Simulation summary

Compound  Symmetry  System  Method  Calculated band gap [eV]
Si7C  P3m1, No. 156  on the lattice of Ge7C  TPSS  0.00